According to r2SCAN, the (100) surface of Ir4Pd (C2/m) (11.9 Å film) has a work function Φ of 5.38 eV.
According to PBE, the tetragonal NiFeMn(1 1 0) surface (I4mm, tetragonal) (6.9 Å thick film) (remark: not the ground state) has a net spin moment of 1.57 μ_B/atom.